When Ag at the Σ3(111)[1-10] coherent twin boundary in fcc Rh (solute in place of Rh, solute density per area 5.33 nm⁻²) is calculated with r²SCAN, the min. Ag-Rh interatomic distance, d_min is 2.69 Å, the Bader-analysis charge state of the silver solute (negative = electrons gained) is 0.05 e and the segregation-induced normal expansion of the grain boundary, relative to the undecorated boundary is 0.10 Å.